Simulation summary

Compound & System & Theory & Remark & ν$_{anh}$ (Morse estimate) [cm⁻¹] \\
\hline
(101) surface of α-cristobalite SiO$_2$ with 4.9 Q³ silanols/nm² & band of the O-H stretch of hydrogen-bonded OH bonded to Hf and Si (one mode per cell) at the reacting site before the step O-HfBr3* + H2O → O-HfBr2(OH)* + HBr (earlier: HfBr4 binds at O-H and loses Br as HBr), 1.6 nm² per periodic cell & r2SCAN+rVV10 & such values missed their lab check in r2SCAN+rVV10; rough for a hydrogen-bonded group & 3296 \\